| Crystal | Space group | Case | Method | Result |
|---|---|---|---|---|
| Al3P2As | Imm2 | +1.6% biaxial strain in the (001) plane | GFN1-xTB (tight binding) | V/N 21.7 Å^3/atom |
| trigonal GaBNP | P3m1, No. 156 | -3.6% (0001) biaxial strain | optB88-vdW | calculated minimum direct band gap 0.621 eV |